- MgBe(SeO4)2 (P-4, no. 81): HSE06 computed min. direct gap 6.34 eV
- Ga4As3P (I-42m): DD-RSH-CAM with spin-orbit coupling computed E_g^dir − E_g (DD-RSH-CAM) 0.00 eV
- Sr2AlS3 (strontium aluminum sulfide) (P2, no. 3): r²SCAN ΔE_f -1.9 eV atom⁻¹
- YHfGe2N5 (Cmme, no. 67): r²SCAN calculated density 7.02 g/cm^3, energy relative to competing phases 241 meV per atom, energy of cohesion 5.46 eV atom⁻¹
- LaB3O6 (C2/c): r²SCAN+rVV10 elastic shear modulus 57.7 GPa, Young's modulus of elasticity 152 GPa
- BiGa3O6 (Pbcm), no spin: r²SCAN+U+rVV10 ΔE_f -2.0 eV atom⁻¹
- AgMnSbO4F2 (P2_1/c, no. 14): r²SCAN+U+rVV10 ΔE_f -1.7 eV atom⁻¹
- Co2Si3 (cobalt silicide) (P-3m1, no. 164), (0001) surface, spin-restricted: r²SCAN surface energy γ 1.7 J/m²
- MgNiCoO4 (magnesium nickel cobalt oxide) (Imma, no. 74): r²SCAN+U bulk modulus 149 GPa
- CrZn3P4 (chromium zinc phosphide) (R-3m, no. 166): r²SCAN+rVV10 net magnetization 0.0 μB per atom
- Mn2WO7 (manganese tungsten oxide) (C2/c, no. 15): r²SCAN+U+rVV10 ΔE_f -1.9 eV atom⁻¹
- Ni4SbAs3 (Cmcm): r²SCAN volume 15 Å^3/atom
- InAl4As5 (I-4m2): r²SCAN+rVV10 volume 24 Å^3/atom
- ordered Zr0.5Ti0.5O2 (P2/c, no. 13), (010) surface: r²SCAN ionization potential 8.3 eV
- Na2Mn2S3 (sodium manganese sulfide) (C2/c, no. 15): r²SCAN ΔE_f -1.2 eV atom⁻¹
- TiGeRuO6 (Pc): r²SCAN computed energy band gap 0.1 eV